formula	symmetry	method	remark	result
trigonal Pb₂SbAs₃O₁₂	P312, no. 149	r2SCAN	doubtful: it includes the strain energy of another functional's geometry	formation energy -1.47 eV/atom
orthorhombic SiGeO₄	C222₁, no. 20	PBEsol	-	volume per atom 14.6 Å3/atom